DFT results

zirconium sulfocarbide MAX phase, +1.5% biaxial strain in the (10-10) plane | r2SCAN meta-GGA | electron-phonon coupling constant λ: 0.161 | electrons' mean free path at 300 K: 18.34 nm
MnFe2Ni3 intermetallic (space group P4/mmm, #123) | DFT (PBEsol) (remark: without LO-TO splitting) | top optical phonon: 265 cm⁻¹
MnOsSi4 (space group P4/mmm) | r2SCAN meta-GGA | volume: 14 Å³ per atom
tantalum tungsten nitride (TaWN) (space group P4/nmm, #129) | DFT (PBEsol) | resistivity times mean free path, ρλ (in the basal plane): 9.361 10⁻¹⁶ Ω m² | resistivity times mean free path, ρλ (along c): 62.02 10⁻¹⁶ Ω m² | Poisson's ratio (Hill average): 0.267 | longitudinal speed of sound in a polycrystal: 5.905 km/s | transverse speed of sound in a polycrystal: 3.330 km/s | elastic Debye temperature: 478.3 K
strontium lanthanum palladium phosphide (SrLaPd2P2) (space group P-3m1, #164) | r2SCAN meta-GGA (remark: without LO-TO splitting) | top optical phonon: 284 cm⁻¹
AgCuBi (space group C2/m) | r2SCAN meta-GGA | density of states within about 0.2 eV of the Fermi level: 0.363 states/eV per atom
HfMoS3Te (space group P3m1, #156), at 2 GPa | r²SCAN+D3(BJ) (remark: without LO-TO splitting) | top optical phonon: 443 cm⁻¹
Ta4NiIr7 intermetallic (space group C2/m, #12), -2% biaxial strain in the (001) plane | r2SCAN meta-GGA | density of states within about 0.4 eV of the Fermi level: 0.531 states/eV per atom | energy relative to the unstrained cell: 20.62 meV/atom | mean in-plane stress, positive in tension: -11.55 GPa